Calculated properties

Calculations on CaSn2O5 [C2/c] with DFT-r2SCAN yield a hole eff. mass (directional harmonic avg.) of 2.205 m0.